First-principles data

With HSE06, we obtain for RbHSO$_3$ (R3m, No. 160) a calculated energy band gap of 7.7 eV. Calculations on TiPtSb (F$\bar{4}$3m, No. 216) with r²SCAN yield a calculated energy band gap of 0.0 eV. With HSE06, we obtain for Rb$_2$HgO$_2$ (I4/mmm, No. 139) a calculated energy band gap of 3.5 eV. Calculations on ZnGa2AsP2H3Se (Cmc21) with HSE06 yield a calculated energy band gap of 2.4 eV. Calculations on wurtzite-derived ZnSiN$_2$ with HSE06 yield a calculated energy band gap of 4.9 eV. Experiment gives KIO3 (P1) an optical gap of 4.02 eV (single crystal, 298 K, optical absorption edge). With HSE06, we obtain for KIO$_3$ (Cm, No. 8) a calculated energy band gap of 4.0 eV. Calculations on ZrTe$_4$ (P4/mcc, No. 124) with r²SCAN+rVV10 yield a calculated energy band gap of 0.0 eV. With HSE06, we obtain for PdSnTe (Pca2$_1$, No. 29) a calculated energy band gap of 0.0 eV. Calculations on KMgAs (P4/nmm, No. 129) with an optimally tuned hybrid with spin-orbit coupling yield a calculated energy band gap of 2.4 eV. Calculations on Ge$_2$SeCl$_2$ (P$\bar{3}$m1, No. 164) with r²SCAN+D4 yield a calculated energy band gap of 1.6 eV. With HSE06, we obtain for Ag2ScInS4 (R-3m) a calculated energy band gap of 1.5 eV. With r²SCAN, we obtain for CaGeP$_2$ (I$\bar{4}$2d, No. 122) a calculated energy band gap of 1.1 eV. Calculations on Ca$_3$Tl (Fm$\bar{3}$m, No. 225) with r²SCAN yield a calculated energy band gap of 0.0 eV. With HSE06, we obtain for CsAsO$_2$ (Pc, No. 7) a calculated energy band gap of 4.4 eV. With HSE06, we obtain for RbInZrBr$_6$ (R3, No. 146) a calculated energy band gap of 3.2 eV. With r²SCAN, we obtain for NaMo$_6$Se$_2$S$_6$ (R$\bar{3}$, No. 148) a calculated energy band gap of 0.0 eV.